Calculated properties

According to RPBE on rescaled r2SCAN geometries, a free-standing 0.44 nm thick (101) film of Al3Ti [I4/mmm] (D022 structure, 5 atomic layers, both faces Al-terminated and cut 0.87 Å above the next Al layer, 300 K, current along [010]) (remark: not checked against measurements; functionals differ widely on its moments) has a ballistic conductance per unit width for a Fermi level shift of -0.2 eV of 3.82 G₀/nm, a ballistic conductance per unit width for a Fermi level shift of -0.1 eV of 3.36 G₀/nm, a ballistic conductance per unit width for a Fermi level shift of +0.1 eV of 4.07 G₀/nm and a ballistic conductance per unit width for a Fermi level shift of +0.2 eV of 4.54 G₀/nm.
At the r2SCAN+rVV10 level, the reaction Si-Si + HF → Si-F + H-Si of one molecule with one Si-Si bond in non-crystalline SiOₓ of composition x = 1.5 (Si₄₄O₆₆ cell) (at one 2.32 Å bond picked as typical, with the attacked Si bonded to 3 O and 1 Si, and the leaving Si to 2 O and 2 Si at angles of 97°, 109° and 130° to the bond, with the molecule beside it, before it reacts) (remark: the glass is a bond-switching model) shows a distance d between the Si at the site of attack and the leaving Si of 2.33 angstrom, a distance from the molecule-derived F to the attacked Si site of 3.08 angstrom, a F–H distance (F from the molecule, H the transferred atom) of 1.00 angstrom and an internuclear distance r from the migrating H to the leaving-group Si of 3.51 angstrom.
According to RPBE molecular dynamics, one impact of a neutral 15 eV Ar atom on structurally reorganized variant of NH₂- and NH-bearing amorphous Si₃N₄ (incident along the normal, aimed at a point 0.1 Å from the middle of the widest gap between the top atoms, on a line that passes 1.87 Å from H 2.1 Å below the top and 0.54 Å from N 3.1 Å below the top, slab at 0 K) (remark: not checked against measurements; one trajectory, not a mean; a learned potential made the glass) has a number of the slab's bonds left broken (between the atoms that remain, after relaxing) of 0.00.
At the r2SCAN ΔSCF on r2SCAN+rVV10 geometries level, a C atom (in C10H9Ru; bonded to 2 C and Ru, and to 3 Ru of the surface) of the adsorbed product of the step RuCp2 → C10H9Ru* + H* (RuCp2 dissociates at a C-H bond of a ring) on Ru(0001)-(2×2) with 0.25 ML of O in hcp sites (coverage 0.99 per nm²) (remark: not checked against measurements; the product may have lower forms) shows a ΔBE(C 1s) vs. C bonded to H, 2 C and Ru in RuCp2(g) after adding Φ of the adsorbate-free surface of -0.57 eV, an initial-state part of the C 1s shift (relative to C bonded to H, 2 C and Ru in gaseous RuCp2, after adding the adsorbate-free surface's work function) of 2.17 eV and a final-state (screening) part of the C 1s shift (relative to C bonded to H, 2 C and Ru in gaseous RuCp2, after adding the adsorbate-free surface's work function) of -2.74 eV.